{"formula": "Bi4Cu3V2O14", "sg": "P-1", "xc": "r2SCAN+U", "magnetic moment [μB per atom]": 0.0}
{"formula": "CrCuSrTe3", "sg": "#63", "xc": "r2SCAN+rVV10", "magnetic moment [μB per atom]": 0.5}
{"formula": "Sr2FeTcO6", "sg": "I4/m", "xc": "r2SCAN+U", "magnetic moment [μB per atom]": 0.3}
{"formula": "Fe3Li9O2F14", "sg": "#2", "xc": "r2SCAN+U", "magnetic moment [μB per atom]": 0.0}
{"formula": "ZnSc2La", "sg": "#123", "xc": "r2SCAN", "magnetic moment [μB per atom]": 0.0}
{"formula": "Rh4Cr3Mo", "sg": "#139", "xc": "r2SCAN", "magnetic moment [μB per atom]": 0.0}
{"formula": "Pt2La3", "sg": "#166", "xc": "r2SCAN+rVV10", "magnetic moment [μB per atom]": 0.1}
{"formula": "CuLiP4O12", "sg": "#9", "xc": "r2SCAN", "magnetic moment [μB per atom]": 0.0}
{"formula": "IrCuPbO5", "sg": "#15", "xc": "r2SCAN", "magnetic moment [μB per atom]": 0.0}
{"formula": "AmBe2K2F8", "sg": "#166", "xc": "r2SCAN", "magnetic moment [μB per atom]": 0.5}
{"formula": "CrMn5", "sg": "Cmmm", "xc": "r2SCAN", "magnetic moment [μB per atom]": 0.1}
{"formula": "Na2SrMnI6", "sg": "R3", "xc": "r2SCAN+U+rVV10", "magnetic moment [μB per atom]": 0.0}
{"formula": "MnLaO4", "sg": "#14", "xc": "r2SCAN+U", "magnetic moment [μB per atom]": 0.3}
{"formula": "In5Sr4Ba", "sg": "#123", "xc": "r2SCAN", "magnetic moment [μB per atom]": 0.0}
{"formula": "Ga3Ba6O", "sg": "#4", "xc": "r2SCAN", "magnetic moment [μB per atom]": 0.1}
{"formula": "MnHf6Si2", "sg": "#189", "xc": "r2SCAN", "magnetic moment [μB per atom]": 0.3}
{"formula": "Cr3Cu2SbS8", "sg": "#166", "xc": "r2SCAN", "magnetic moment [μB per atom]": 0.0}
{"formula": "Zn3Sc4Ge", "sg": "#166", "xc": "r2SCAN", "magnetic moment [μB per atom]": 0.0}
{"formula": "Fe2Cs3I8", "sg": "#12", "xc": "r2SCAN+U+rVV10", "magnetic moment [μB per atom]": 0.0}
{"formula": "La2CoIr3Si4", "sg": "P-4m2", "xc": "r2SCAN", "magnetic moment [μB per atom]": 0.0}
{"formula": "CeNpBr6", "sg": "C2/m", "xc": "r2SCAN+rVV10", "magnetic moment [μB per atom]": 0.0}
{"formula": "PuSrLi2Br8", "sg": "#2", "xc": "r2SCAN+U", "magnetic moment [μB per atom]": 0.3}
{"formula": "Fe5Mn2V", "sg": "#139", "xc": "r2SCAN", "magnetic moment [μB per atom]": 2.1}
{"formula": "Ga2AgMn", "sg": "#123", "xc": "r2SCAN", "magnetic moment [μB per atom]": 0.0}